Calculated properties

HSE06 run on LaYBi (space group P4/nmm), (100) facet, 11.5 Å film finished: vacuum work function = 3.16 eV
optB88-vdW run on Mo3Co3Al2 (space group R32), (10-10) facet, 10.0 Å film finished: calculated energy band gap = 0.00 eV